First-principles data

Compound & Space group & Case & Method & Specific surface energy [J m⁻²] \\
\hline
IrSiTe & P21/c & (100) surface, 17.3 Å film & r²SCAN & 0.8 \\